First-principles data

alpha-Al2O3 (space group R-3c), Ca on Al's site next to interstitial Cu, charge +1, spin 1/2, about C1 symmetry, nucleus: Al with 6 O at 1.81 to 2.01 Å and 1 Cu at 2.23 Å, 2.23 Å from the atom with the most spin by PBEsol on HSE06 geometries (remark: the isotropic part lacks core polarization) → ²⁷Al Fermi contact coupling A_iso -5.82 MHz, ²⁷Al anisotropic hyperfine constant b (A∥ = a + 2b) 0.77 MHz